Computed values

FeRhCoGa(110) surface [F-43m, cubic], 6.2 Å slab | HISS (remark: doubtful: the cells may be in different spin or electronic states, so their differences needn't come from the stated change) | WF 4.57 eV